{"formula": "neutral Ge atom interacting with a neutral Se atom in vacuum", "case": "pair energy minus the sum of the isolated-atom energies, lowest state found", "xc": "scalar-relativistic LDA", "remark": "not checked against measurements", "potential energy of interaction with the atoms 0.6 Å apart [eV]": 966.5, "potential energy of interaction with the atoms 0.7 Å apart [eV]": 549.1, "potential energy of interaction with the atoms 0.8 Å apart [eV]": 309.7, "potential energy of interaction with the atoms 0.9 Å apart [eV]": 182.8, "potential energy of interaction with the atoms 1 Å apart [eV]": 112.0, "potential energy of interaction with the atoms 1.1 Å apart [eV]": 69.76}
{"formula": "clean W(110)", "case": "reaction [C2H6N]* + HfCl4 → Cl* + [C2H6N]HfCl3 at a full inhibitor layer of bis(dimethylamino)dimethylsilane (bound by SiMe2(NMe2)2 → SiC4H12N* + C2H6N*; 1.3 per nm²), surface cell area 1.48 nm²", "xc": "r2SCAN+rVV10", "remark": "not checked against measurements", "ΔETS (vs. separated reactants) [eV]": 0.09, "barrier height measured from the adsorbed state [eV]": 0.54, "energy change of reaction from isolated reactants to adsorbed products [eV]": -0.51, "reaction energy from the separated reactants to the separated products [eV]": 0.11}
{"formula": "amorphous Al2O3 with 7.2 OH per nm²", "case": "C atom (in CHF2; bonded to H and 2 F, and to O of the surface) of reacted CF2 (turned into CH2F2O (with H2O from the slab, with no bond to the surface)), coverage 0.90 per nm²", "xc": "PBEsol ΔSCF on r2SCAN+rVV10 geometries", "remark": "not checked against measurements; one small patch, and a learned potential made the glass; the surface is metastable, as it has a lower form; other products may be lower", "C 1s XPS peak shift in binding energy, referenced to C with 2 bonded F neighbours in CF2 vapour [eV]": -0.93}
{"formula": "LiCaSi2", "sg": "Pnma, No. 62", "case": "DFT-r2SCAN optimised structure, b0 < a0 < c0", "xc": "r2SCAN + Boltzmann transport with a constant mean free path", "remark": "not checked against measurements", "transverse ordinary magnetoresistance Δρ/ρ0 (three-axis mean, B × mean free path = 100 T·nm) [%]": 0.61, "transverse ordinary magnetoresistance Δρ/ρ0 (three-axis mean, B × mean free path = 1000 T·nm) [%]": 23, "relative resistivity change from orbital motion in a longitudinal magnetic field, averaged over three axes at Bℓ = 100 T nm [%]": 0.22, "relative resistivity change from orbital motion in a longitudinal magnetic field, averaged over three axes at Bℓ = 1000 T nm [%]": 5.7}